{"formula": "LaYGa2", "sg": "No. 123", "xc": "PET-OMat-S (machine-learned potential)", "Hill shear modulus [GPa]": 24.87, "E_VRH [GPa]": 65.31, "elastic stiffness coefficient c11 [GPa]": 69.37, "elastic stiffness coefficient c12 [GPa]": 53.58, "elastic stiffness coefficient c13 [GPa]": 50.13, "elastic stiffness coefficient c33 [GPa]": 77.83}
{"formula": "InAlO2", "sg": "P63/mmc", "xc": "PET-OMAD-S (machine-learned potential)", "Hill shear modulus [GPa]": 96.76, "E_VRH [GPa]": 241.8, "elastic stiffness coefficient c11 [GPa]": 311.4, "elastic stiffness coefficient c12 [GPa]": 112.3, "elastic stiffness coefficient c13 [GPa]": 43.11, "elastic stiffness coefficient c33 [GPa]": 429.6}
{"formula": "ordered Cd0.25Zn0.75S0.5Se0.5", "sg": "No. 156", "xc": "Stillinger-Weber (force field)", "Hill shear modulus [GPa]": 33.43, "E_VRH [GPa]": 87.00, "elastic stiffness coefficient c11 [GPa]": 119.0, "elastic stiffness coefficient c12 [GPa]": 49.36, "elastic stiffness coefficient c13 [GPa]": 48.47, "elastic stiffness coefficient c33 [GPa]": 126.6}
{"formula": "Ti6ZnSi", "sg": "No. 200", "xc": "PET-OMAD-S (machine-learned potential)", "Hill shear modulus [GPa]": 60.32, "E_VRH [GPa]": 154.9, "elastic stiffness coefficient c11 [GPa]": 213.3, "elastic stiffness coefficient c12 [GPa]": 72.37, "elastic stiffness coefficient c44 [GPa]": 54.37, "VRH Poisson's ratio": 0.284}